Simulation summary

r2SCAN+rVV10 gives the (31-2) surface of AsSe2 (C2/m) a surface energy per unit area of 0.32 J m⁻². derived from HSE06, and from the study of doping limits (r2SCAN, against HSE06's band edges) gives triclinic silver(I) tungstate (P-1) a separation of the n-type and p-type Fermi-level pinning energies of 0.80 eV. DFT (r2SCAN) predicts that a (100) slab of orthorhombic TaTi3N2 (Cmcm) has an adsorption energy E_ads of H at the r2SCAN level of -1.33 eV. r2SCAN+rVV10 predicts that monoclinic fluorosulfonyl azide (Cc) has a shear modulus of elasticity of 8 GPa and an elastic modulus (E) of 20 GPa.